Computed values

1. YNbN2I2 (space group C2/m): r2SCAN+D4 mass density 5.03 g/cm^3
2. KCu2I3 (space group Cmcm): r2SCAN+rVV10 mass density 4.75 g/cm^3, E_compound − E_competing phases 28 meV/atom, E_coh 2.92 eV per atom
3. Cs2ThF6 (space group Fm-3m): r2SCAN meta-GGA mass density 4.67 g/cm^3, E_compound − E_competing phases 162 meV/atom, E_coh 5.10 eV per atom
4. NiTeO4 (space group I4_1md): r2SCAN+U mass density 6.33 g/cm^3, E_compound − E_competing phases 35 meV/atom